First-principles data

## α-cristobalite SiO2(101) surface with 4.9 single silanol groups/nm², reaction La-O-H* + SiH3(NiPr2) → La-O-SiH3* + HNiPr2 (next cycle's ligand exchange; following O-H* + LaCp3 → O-La(C5H5)2* + CpH and then O-La(C5H5)2* + H2O → O-La(C5H5)(OH)* + CpH and then O-La(C5H5)(OH)* + H2O → O-La(OH)2* + CpH; the grafted La is bonded to two O and two OH of the surface), 1.63 nm² cell
HSE06-D3(BJ)//r2SCAN+rVV10 results
remark: r2SCAN+rVV10 missed its lab check on barriers; the reference surface relaxed to a lower form; the saddle may be that of another motion; the starting fragment isn't quite the equation's
activation barrier (largest rise from a minimum to a saddle): 0.15 eV
transition-state energy (relative to the separated reactants): -1.02 eV
reverse barrier (from the adsorbed products): 0.33 eV
overall barrier (largest rise from any state to a later one, desorption included): 0.83 eV